* Sr4SSe3 in Cmmm, on the lattice of Ba4SSe3: PBEsol (remark: without LO-TO splitting) highest phonon wavenumber at q = 0 (without LO–TO splitting) 152 1/cm
* VZrPtS6 in P3m1: rVV10 (remark: without LO-TO splitting) highest phonon wavenumber at q = 0 (without LO–TO splitting) 349 1/cm